## elementary step Zn(C2H5)2* → Zn(C2H5)* + C2H5* on Ir(111) in the presence of 4.8 preadsorbed C2H5 per nm², simulation cell of 1.03 nm² in the surface plane
optB88-vdW//rev-vdW-DF2 results
remark: the same calculation in rev-vdW-DF2 missed its lab check on clean surfaces' barriers; it may split as it lands
barrier height from the adsorbed reactant to the transition state: 0.08 eV

## Ni(CH2CHCH2)2(ads) → Ni(CH2CHCH2)(ads) + CH2CHCH2(ads) on the Si-terminated (111) surface of NiSi2 at a N(CH3)2 precoverage of 2.6 nm⁻², simulation cell of 1.15 nm² in the surface plane
optB88-vdW//rev-vdW-DF2 results
remark: the same calculation in rev-vdW-DF2 missed its lab check on clean surfaces' barriers
barrier height from the adsorbed reactant to the transition state: 0.32 eV
apparent activation energy relative to the gas-phase reactant: -1.96 eV
ΔE_a,app (covered − clean), with gas-phase reference states: 0.88 eV